Computed values

r2SCAN+rVV10 gives a surface Hf atom (bonded to 6 O, and to Cl of the adsorbate; 1.2 Å below the adsorbate-free surface's top heavy atom) beside intact adsorbed TaCl5 on bare m-HfO2(001) surface (coverage 0.95 per nm²) (remark: the surface is metastable, as it has a lower form; at best metastable, as a reacted form is lower) a shortest bond length Hf-O of 2.00 Å, a longest bond length Hf-O of 2.26 Å and a bond length Hf-Cl (to the adsorbate) of 2.98 Å.